Computed values

When the aqueous cleavage of the Si-O bond of Si(OSi(OH)3)F2-OSi(OH)3 (a cluster model of SiO2) by water (helped by H3PO4) (3 further explicit waters, etchant at 1 mol/L, associative path) is calculated with r2SCAN-D4/SMD//B3LYP-D4 (remark: this method missed its lab check), the ΔG of the reactant complex vs. separated reactants (25 °C) is -14.0 kJ mol⁻¹, the Gibbs free energy change at 25 °C from the separated reactants to transition state 1 (Si-O bond-forming step) is 27.5 kJ mol⁻¹, the free energy of intermediate 1 (adduct) at 25 °C with respect to the separated reactants is 22.4 kJ mol⁻¹, the Gibbs free energy of the second transition state (H transfer) relative to the separated reactants at 25 °C is 36.8 kJ mol⁻¹, the Gibbs free energy of the second intermediate (adduct) relative to the separated reactants at 25 °C is 25.6 kJ mol⁻¹ and the G$_{rel}$ of the 3rd intermediate (adduct, T = 25 °C, zero at isolated reactants) is 31.0 kJ mol⁻¹.
We ran r2SCAN-D4/SMD//B3LYP-D4 on the aqueous cleavage of the W-O bond of WO2(OH)-OWO2OH (a cluster model of WO3) by water (2 further explicit waters, in pure water, hydrolysis) (remark: this method missed its lab check; includes the metal's uptake of water; the metal may hold too few waters; forms with a further bridge, which can be much lower, were left out) and found that its ΔG of the reactant complex vs. separated reactants (25 °C) is -34.7 kJ mol⁻¹ and its relative Gibbs energy of the post-reaction complex (25 °C, separated reactants as zero) is -13.7 kJ mol⁻¹.
We ran PBE0-D3(BJ)/SMD//B3LYP-D4 on the rupture of the Si–N linkage of the SiF$_2$-NH moiety in a ring-shaped silicon nitride model cluster, SiF$_2$NH(SiH$_2$NH), by H$_3$PO$_4$ in water (3 further explicit waters, etchant at 1 mol/L, associative path) (remark: this method missed its lab check) and found that its ΔG of the reactant complex vs. separated reactants (25 °C) is 24.1 kJ mol⁻¹, its free energy of intermediate 1 (adduct) at 25 °C with respect to the separated reactants is 19.6 kJ mol⁻¹, its Gibbs free energy change from the isolated reactants to the second transition state (involving 2 H transfers) at 25 °C is 21.6 kJ mol⁻¹, its Gibbs free energy of the second intermediate (adduct) relative to the separated reactants at 25 °C is -59.0 kJ mol⁻¹, its G(TS3, H transfer) − G(isolated reactants) at 25 °C is -44.1 kJ mol⁻¹ and its G$_{rel}$ of the 3rd intermediate (adduct, T = 25 °C, zero at isolated reactants) is -39.2 kJ mol⁻¹.
We ran r2SCAN-D4/SMD//B3LYP-D4 on B–O bond breaking by HF$_2$⁻(aq) in the B(OH)$_2$-OSi(OH)$_3$ cluster model of borosilicate glass (2 further explicit waters, etchant at 1 mol/L, associative path) (remark: this method missed its lab check) and found that its ΔG of the reactant complex vs. separated reactants (25 °C) is -5.1 kJ mol⁻¹, its Gibbs free energy change at 25 °C from the separated reactants to transition state 1 (B-F bond-forming step) is 32.1 kJ mol⁻¹, its Gibbs free energy of the intermediate (adduct) relative to the separated reactants at 25 °C is -1.2 kJ mol⁻¹, its free-energy change from the separated reactants to the second transition state (B–O bond scission accompanied by hydrogen transfer) at 25 °C is 28.5 kJ mol⁻¹ and its relative Gibbs energy of the post-reaction complex (25 °C, separated reactants as zero) is -20.2 kJ mol⁻¹.
We ran r2SCAN-D4/SMD//B3LYP-D4 on the aqueous cleavage of the Zn-O bond of Zn(OH)(H2O)2-OZn(OH)(H2O)2 (a cluster model of an oxide of In, Ga, Zn or Sn, such as IGZO or ITO) by HO2⁻ (keeping its O-O bond) (3 further explicit waters, etchant at 1 mol/L, a path on which the metal first binds the new group) (remark: this method missed its lab check; includes the metal's uptake of water; the metal may hold too few waters; forms with a further bridge, which can be much lower, were left out) and found that its ΔG of the reactant complex vs. separated reactants (25 °C) is -42.3 kJ mol⁻¹.
When the wet-etch step cleaving the Si-H bond of Si(GeH$_3$)$_3$-H (SiGe cluster model) with HF$_2$⁻ and NH$_4$⁺ in water (3 further explicit waters, etchant at 1 mol/L, its parts already together, associative path) is calculated with ωB97M-V/SMD//B3LYP-D4 (remark: this method missed its lab check), the ΔG of the reactant complex vs. separated reactants (25 °C) is 24.3 kJ mol⁻¹, the Gibbs free energy of the intermediate (adduct) relative to the separated reactants at 25 °C is 66.7 kJ mol⁻¹, the free energy of the Si–H cleavage/H-transfer transition state TS2 at 25 °C relative to the reactants at infinite separation is 88.7 kJ mol⁻¹ and the relative Gibbs energy of the post-reaction complex (25 °C, separated reactants as zero) is -32.6 kJ mol⁻¹.
We ran r2SCAN-D4/SMD//B3LYP-D4 on OH⁻ attack on the Ge-O bond of Ge(OH)$_3$-OH in water (3 further explicit waters, etchant at 1 mol/L, associative path) (remark: this method missed its lab check) and found that its ΔG of the reactant complex vs. separated reactants (25 °C) is -12.6 kJ mol⁻¹, its Gibbs free energy of the first transition state (Ge-O bond formation and H transfer) relative to the separated reactants at 25 °C is 15.3 kJ mol⁻¹, its Gibbs free energy of the intermediate (adduct) relative to the separated reactants at 25 °C is -18.2 kJ mol⁻¹, its G$_{rel}$ of the second TS (Ge–O bond rupture with 2 H transfers, 25 °C, isolated reactants = 0) is 20.0 kJ mol⁻¹ and its relative Gibbs energy of the post-reaction complex (25 °C, separated reactants as zero) is -11.9 kJ mol⁻¹.
When HF-induced scission of the Si–O linkage of Si(OH)$_3$-OH in the aqueous phase (6 further explicit waters, etchant at 1 mol/L, associative path) is calculated with LC-ωPBE-D3(BJ)/SMD//B3LYP-D4 (remark: this method missed its lab check), the ΔG of the reactant complex vs. separated reactants (25 °C) is 20.0 kJ mol⁻¹, the Gibbs free energy change at 25 °C from the separated reactants to transition state 1 (Si-F bond-forming step) is 62.5 kJ mol⁻¹, the free energy of intermediate 1 (adduct) at 25 °C with respect to the separated reactants is 42.7 kJ mol⁻¹, the Gibbs free energy of the second intermediate (adduct) relative to the separated reactants at 25 °C is 26.8 kJ mol⁻¹, the free energy of the third transition state (Si-O bond breaking) with respect to the isolated reactants at 25 °C is 33.5 kJ mol⁻¹ and the relative Gibbs energy of the post-reaction complex (25 °C, separated reactants as zero) is 3.7 kJ mol⁻¹.
When the oxidation of the Si-Si bond in the silicon cluster model Si(SiH$_3$)(OH)$_2$-SiH$_3$ by H$_2$O$_2$ in aqueous solution (2 further explicit waters, etchant at 1 mol/L, multistep oxidation) is calculated with ωB97M-V/SMD//B3LYP-D4 (remark: this method missed its lab check), the ΔG of the reactant complex vs. separated reactants (25 °C) is 17.8 kJ mol⁻¹, the free energy of intermediate 1 (adduct) at 25 °C with respect to the separated reactants is 80.9 kJ mol⁻¹, the Gibbs free energy of the second intermediate (adduct) relative to the separated reactants at 25 °C is 38.4 kJ mol⁻¹, the free energy of transition state 3 relative to the isolated reactants, Si-O bond forming while the Si-Si and O-O bonds break with H transfer, 25 °C is 84.6 kJ mol⁻¹ and the relative Gibbs energy of the post-reaction complex (25 °C, separated reactants as zero) is -532.1 kJ mol⁻¹.
When the aqueous cleavage of the Si-C bond of Si(OH)2-CH2 in the ring Si(OH)2CH2(SiH2CH2)2 (a cluster model of SiC or SiCO) by HF2⁻ (3 further explicit waters, etchant at 1 mol/L, associative path) is calculated with r2SCAN-D4/SMD//B3LYP-D4 (remark: this method missed its lab check), the ΔG of the reactant complex vs. separated reactants (25 °C) is 8.1 kJ mol⁻¹, the Gibbs free energy change at 25 °C from the separated reactants to transition state 1 (Si-F bond-forming step) is 72.9 kJ mol⁻¹, the Gibbs free energy of the intermediate (adduct) relative to the separated reactants at 25 °C is 52.8 kJ mol⁻¹, the Gibbs free energy of TS2 (Si–C bond cleavage with 3 H transfers) relative to the separated reactants at 25 °C is 140.5 kJ mol⁻¹ and the relative Gibbs energy of the post-reaction complex (25 °C, separated reactants as zero) is -86.1 kJ mol⁻¹.
When the cleavage of the Si–N bond of the silicon nitride cluster model Si(OH)$_3$-NH$_2$ by HF in aqueous solution (1 further explicit water, etchant at 1 mol/L, associative path) is calculated with PBE0-D3(BJ)/SMD//B3LYP-D4 (remark: this method missed its lab check), the ΔG of the reactant complex vs. separated reactants (25 °C) is 3.3 kJ mol⁻¹, the Gibbs free energy change at 25 °C from the separated reactants to transition state 1 (Si-F bond-forming step) is 28.1 kJ mol⁻¹, the Gibbs free energy of the intermediate (adduct) relative to the separated reactants at 25 °C is -49.6 kJ mol⁻¹, the Gibbs free energy of TS2 (Si–N bond cleavage) relative to the separated reactants at 25 °C is -30.0 kJ mol⁻¹ and the relative Gibbs energy of the post-reaction complex (25 °C, separated reactants as zero) is -52.0 kJ mol⁻¹.
We ran PBE0-D3(BJ)/SMD//B3LYP-D4 on Si-Ge bond breaking by NH$_2$O⁻(aq) in SiGe modeled as a Si(OH)$_3$-GeH$_3$ cluster (3 further explicit waters, etchant at 1 mol/L, associative path) (remark: this method missed its lab check) and found that its ΔG of the reactant complex vs. separated reactants (25 °C) is -33.9 kJ mol⁻¹, its Gibbs free energy change at 25 °C from the separated reactants to transition state 1 (Si-O bond-forming step) is 13.4 kJ mol⁻¹, its free energy of intermediate 1 (adduct) at 25 °C with respect to the separated reactants is 1.0 kJ mol⁻¹, its Gibbs free energy of TS2 (Si–Ge bond cleavage) relative to the separated reactants at 25 °C is 4.6 kJ mol⁻¹, its ΔG(IM2) relative to isolated reactants (bond cleaved, new group on central atom, T = 25 °C) is -39.4 kJ mol⁻¹ and its G(TS3, H transfer) − G(isolated reactants) at 25 °C is -27.3 kJ mol⁻¹.
When Si–Si bond rupture by HF in an aqueous medium for silicon modeled as SiH$_3$-SiH$_3$ (no further explicit waters, etchant at 1 mol/L, direct path with no adduct) is calculated with ωB97M-V/C-PCM//B3LYP-D4 (remark: this method missed its lab check), the ΔG of the reactant complex vs. separated reactants (25 °C) is 20.0 kJ mol⁻¹, the Gibbs free energy of the TS relative to separated reactants, Si-F formation with Si-Si cleavage and H transfer, at 25 °C is 189.7 kJ mol⁻¹ and the relative Gibbs energy of the post-reaction complex (25 °C, separated reactants as zero) is -92.7 kJ mol⁻¹.
When the aqueous cleavage of the Sn-O bond of Sn(OH)3-OIn(OH)2(H2O) (a cluster model of an oxide of In, Ga, Zn or Sn, such as IGZO or ITO) by acid hydrolysis with H3O⁺ (3 further explicit waters, etchant at 1 mol/L, hydrolysis) is calculated with ωB97M-V/SMD//B3LYP-D4 (remark: this method missed its lab check; includes the metal's uptake of water; the metal may hold too few waters; forms with a further bridge, which can be much lower, were left out), the ΔG of the reactant complex vs. separated reactants (25 °C) is -128.9 kJ mol⁻¹, the G$_{rel}$(TS) referenced to separated reactants, Sn-O bond cleavage plus H transfer, 25 °C is -72.4 kJ mol⁻¹ and the relative Gibbs energy of the post-reaction complex (25 °C, separated reactants as zero) is -95.9 kJ mol⁻¹.
We ran ωB97M-V/SMD//B3LYP-D4 on the aqueous cleavage of the Si-O bond of Si((CH2)3NH2)(OH)2-OSiH3 (a cluster model of a low-k film or a silane's monolayer) by water (helped by H3PO4) (3 further explicit waters, etchant at 1 mol/L, associative path) (remark: this method missed its lab check) and found that its ΔG of the reactant complex vs. separated reactants (25 °C) is -26.3 kJ mol⁻¹, its Gibbs free energy of the intermediate (adduct) relative to the separated reactants at 25 °C is 35.0 kJ mol⁻¹, its free-energy change from the separated reactants to the second transition state (Si–O bond scission accompanied by hydrogen transfer) at 25 °C is 39.3 kJ mol⁻¹ and its relative Gibbs energy of the post-reaction complex (25 °C, separated reactants as zero) is -17.8 kJ mol⁻¹.
When the attack of aqueous F⁻, accompanied by NH$_4$⁺, on SiGe (modeled by the GeH(SiH$_3$)$_2$-SiH$_3$ cluster) with rupture of the Ge–Si bond (3 further explicit waters, etchant at 1 mol/L, its parts already together, direct path with no adduct) is calculated with ωB97M-V/C-PCM//B3LYP-D4 (remark: this method missed its lab check), the ΔG of the reactant complex vs. separated reactants (25 °C) is 39.7 kJ mol⁻¹, the Gibbs energy of the first transition state relative to the separated reactants (Ge-F forms, Ge-O forms and Ge-Si breaks, 25 °C) is 177.7 kJ/mol, the relative Gibbs energy ΔG of the intermediate (bond cleaved, incoming group bound to the central atom, 25 °C, separated reactants as zero) is 172.6 kJ mol⁻¹, the Gibbs free energy of the second transition state (H transfer) relative to the separated reactants at 25 °C is 170.6 kJ mol⁻¹ and the relative Gibbs energy of the post-reaction complex (25 °C, separated reactants as zero) is 53.1 kJ mol⁻¹.
When the SiH$_2$-Si + NH$_2$O⁻ reaction in water (Si–Si cleavage, (100)-like edge of the H-capped Si10 cage) (3 further explicit waters, etchant at 1 mol/L, associative path) is calculated with ωB97M-V/SMD//B3LYP-D4 (remark: this method missed its lab check), the ΔG of the reactant complex vs. separated reactants (25 °C) is 21.3 kJ mol⁻¹, the Gibbs free energy change at 25 °C from the separated reactants to transition state 1 (Si-O bond-forming step) is 21.6 kJ mol⁻¹, the free energy of intermediate 1 (adduct) at 25 °C with respect to the separated reactants is 0.0 kJ mol⁻¹, the ΔG(separated reactants → TS2) for Si–Si bond cleavage at 25 °C is 29.4 kJ mol⁻¹, the ΔG(IM2) relative to isolated reactants (bond cleaved, new group on central atom, T = 25 °C) is 5.0 kJ mol⁻¹ and the free-energy change for forming the third intermediate (cleaved bond, new group at the reaction centre) from the separated reactants at 25 °C is 36.9 kJ mol⁻¹.
We ran r2SCAN-D4/SMD//B3LYP-D4 on the aqueous cleavage of the W-O bond of WO2(OH)-OWO2OH (a cluster model of WO3) by OH⁻ (2 further explicit waters, etchant at 1 mol/L, hydrolysis) (remark: this method missed its lab check; includes the metal's uptake of water; the metal may hold too few waters; forms with a further bridge, which can be much lower, were left out) and found that its ΔG of the reactant complex vs. separated reactants (25 °C) is -130.5 kJ mol⁻¹.
We ran PBE0-D3(BJ)/SMD//B3LYP-D4 on H-rich nitride or polysilazane cluster SiH$_2$(NH$_2$)-H: Si-H bond cleavage by aqueous OH⁻ (3 further explicit waters, etchant at 1 mol/L, associative path) (remark: this method missed its lab check) and found that its ΔG of the reactant complex vs. separated reactants (25 °C) is 27.2 kJ mol⁻¹, its Gibbs free energy change at 25 °C from the separated reactants to transition state 1 (Si-O bond-forming step) is 44.7 kJ mol⁻¹, its free energy of intermediate 1 (adduct) at 25 °C with respect to the separated reactants is 22.2 kJ mol⁻¹, its Gibbs free energy of the second transition state (H transfer) relative to the separated reactants at 25 °C is 33.8 kJ mol⁻¹, its Gibbs free energy of the second intermediate (adduct) relative to the separated reactants at 25 °C is 10.0 kJ mol⁻¹ and its ΔG‡ for Si-O bond formation via TS3 measured from the separated reactants at 25 °C is 44.1 kJ mol⁻¹.
When the aqueous cleavage of the Si-N bond of Si(NH2)2(OH)-NHSiH3 (a cluster model of silicon nitride) by HF (1 further explicit water, etchant at 1 mol/L, associative path) is calculated with ωB97M-V/C-PCM//B3LYP-D4 (remark: this method missed its lab check), the ΔG of the reactant complex vs. separated reactants (25 °C) is 8.8 kJ mol⁻¹, the Gibbs free energy change at 25 °C from the separated reactants to transition state 1 (Si-F bond-forming step) is 22.2 kJ mol⁻¹, the free energy of intermediate 1 (adduct) at 25 °C with respect to the separated reactants is -47.8 kJ mol⁻¹, the Gibbs free energy change from the isolated reactants to the second transition state (involving 2 H transfers) at 25 °C is 30.6 kJ mol⁻¹, the Gibbs free energy of the second intermediate (adduct) relative to the separated reactants at 25 °C is 11.5 kJ mol⁻¹ and the free energy of the third transition state (Si-N bond breaking) with respect to the isolated reactants at 25 °C is 16.5 kJ mol⁻¹.
We ran LC-ωPBE-D3(BJ)/SMD//B3LYP-D4 on the aqueous cleavage of the Ge-Ge bond of Ge(OH)2-Ge on an edge of a ten-atom cage cut from germanium and capped with H, as on a (100) face (a cluster model of germanium) by F⁻ (3 further explicit waters, etchant at 1 mol/L, associative path) (remark: this method missed its lab check) and found that its ΔG of the reactant complex vs. separated reactants (25 °C) is 23.1 kJ mol⁻¹, its Gibbs free energy change at 25 °C from the separated reactants to transition state 1 (Ge-F bond-forming step) is 79.6 kJ mol⁻¹, its free energy of intermediate 1 (adduct) at 25 °C with respect to the separated reactants is 49.5 kJ mol⁻¹, its ΔG(separated reactants → TS2) for Ge–Ge bond cleavage at 25 °C is 127.9 kJ mol⁻¹, its ΔG(IM2) relative to isolated reactants (bond cleaved, new group on central atom, T = 25 °C) is 121.5 kJ mol⁻¹ and its G(TS3, H transfer) − G(isolated reactants) at 25 °C is 137.9 kJ mol⁻¹.
When aqueous Si-O scission with H$_3$PO$_4$ as the etching species (SiF$_3$-OSi(OH)$_3$ cluster for SiO$_2$) (6 further explicit waters, etchant at 1 mol/L, associative path) is calculated with ωB97M-V/SMD//B3LYP-D4 (remark: this method missed its lab check), the ΔG of the reactant complex vs. separated reactants (25 °C) is 16.5 kJ mol⁻¹, the free energy of intermediate 1 (adduct) at 25 °C with respect to the separated reactants is 12.6 kJ mol⁻¹, the Gibbs free energy of TS2 (Si–O bond formation) relative to the separated reactants at 25 °C is 24.0 kJ mol⁻¹, the Gibbs free energy of the second intermediate (adduct) relative to the separated reactants at 25 °C is 4.3 kJ mol⁻¹, the G(TS3, H transfer) − G(isolated reactants) at 25 °C is 23.7 kJ mol⁻¹ and the G$_{rel}$ of the 3rd intermediate (adduct, T = 25 °C, zero at isolated reactants) is 15.5 kJ mol⁻¹.
We ran ωB97M-V/C-PCM//B3LYP-D4 on the aqueous cleavage of the Si-O bond of Si(OH)3-OH by water (no further explicit waters, etchant at 1 mol/L, associative path) (remark: this method missed its lab check) and found that its ΔG of the reactant complex vs. separated reactants (25 °C) is 4.5 kJ mol⁻¹, its Gibbs free energy change at 25 °C from the separated reactants to transition state 1 (Si-O bond-forming step) is 110.9 kJ mol⁻¹, its Gibbs free energy of the intermediate (adduct) relative to the separated reactants at 25 °C is 106.4 kJ mol⁻¹, its free-energy change from the separated reactants to the second transition state (Si–O bond scission accompanied by hydrogen transfer) at 25 °C is 138.2 kJ mol⁻¹ and its relative Gibbs energy of the post-reaction complex (25 °C, separated reactants as zero) is 6.0 kJ mol⁻¹.
When the aqueous cleavage of the Si-O bond of Si(OH)F2-OSi(OH)3 (a cluster model of SiO2) by HO2⁻ (keeping its O-O bond) (3 further explicit waters, etchant at 1 mol/L, associative path) is calculated with PBE0-D3(BJ)/SMD//B3LYP-D4 (remark: this method missed its lab check), the ΔG of the reactant complex vs. separated reactants (25 °C) is -52.8 kJ mol⁻¹, the Gibbs free energy of the first transition state (Si-O bond formation and H transfer) relative to the separated reactants at 25 °C is -12.8 kJ mol⁻¹, the free energy of intermediate 1 (adduct) at 25 °C with respect to the separated reactants is -43.5 kJ mol⁻¹, the Gibbs free energy of TS2 (Si–O bond formation) relative to the separated reactants at 25 °C is 2.5 kJ mol⁻¹, the Gibbs free energy of the second intermediate (adduct) relative to the separated reactants at 25 °C is -6.5 kJ mol⁻¹ and the ΔG‡ of TS3 (step with 3 H transfers) with respect to the separated reactants at 25 °C is 19.3 kJ mol⁻¹.
When the aqueous cleavage of the Si-P bond of SiH2(OH)-PH2 (a cluster model of phosphorus-doped silicon) by OH⁻ with N(CH3)4⁺ (3 further explicit waters, etchant at 1 mol/L, its parts already together, associative path) is calculated with LC-ωPBE-D3(BJ)/SMD//B3LYP-D4 (remark: this method missed its lab check), the ΔG of the reactant complex vs. separated reactants (25 °C) is -16.7 kJ mol⁻¹, the Gibbs free energy of the first transition state (Si-O bond formation and H transfer) relative to the separated reactants at 25 °C is 38.7 kJ mol⁻¹, the free energy of intermediate 1 (adduct) at 25 °C with respect to the separated reactants is 2.3 kJ mol⁻¹, the ΔG(IM2) relative to isolated reactants (bond cleaved, new group on central atom, T = 25 °C) is -21.2 kJ mol⁻¹, the G(TS3, H transfer) − G(isolated reactants) at 25 °C is -16.4 kJ mol⁻¹ and the relative Gibbs energy of the post-reaction complex (25 °C, separated reactants as zero) is -75.2 kJ mol⁻¹.
We ran ωB97M-V/SMD//B3LYP-D4 on the aqueous cleavage of the Si-O bond of Si(OSiH3)(CH3)2-OSiH3 (a cluster model of a low-k organosilicate) by HF2⁻ with NH4⁺ (3 further explicit waters, etchant at 1 mol/L, its parts already together, associative path) (remark: this method missed its lab check) and found that its ΔG of the reactant complex vs. separated reactants (25 °C) is 28.8 kJ mol⁻¹, its Gibbs free energy of the first transition state (Si-F bond formation and H transfer) relative to the separated reactants at 25 °C is 77.6 kJ mol⁻¹, its Gibbs free energy of the intermediate (adduct) relative to the separated reactants at 25 °C is 65.1 kJ mol⁻¹, its G$_{rel}$ of the second TS (Si–O bond rupture with 2 H transfers, 25 °C, isolated reactants = 0) is 75.4 kJ mol⁻¹ and its relative Gibbs energy of the post-reaction complex (25 °C, separated reactants as zero) is 32.1 kJ mol⁻¹.
When aqueous Sn-O scission with H$_3$PO$_4$ as the etching species (Sn(OH)-OSnOH cluster for SnO) (3 further explicit waters, etchant at 1 mol/L, a path on which the metal first binds the new group) is calculated with LC-ωPBE-D3(BJ)/SMD//B3LYP-D4 (remark: this method missed its lab check; includes the metal's uptake of water; the metal may hold too few waters; forms with a further bridge, which can be much lower, were left out), the ΔG of the reactant complex vs. separated reactants (25 °C) is -105.3 kJ mol⁻¹, the Gibbs free energy change at 25 °C from the separated reactants to transition state 1 (Sn-O bond-forming step) is -94.0 kJ mol⁻¹, the Gibbs free energy change from the separated reactants to the bond-intact intermediate bearing a new non-water ligand on the metal center at 25 °C is -127.1 kJ mol⁻¹ and the relative Gibbs energy of the post-reaction complex (25 °C, separated reactants as zero) is -104.0 kJ mol⁻¹.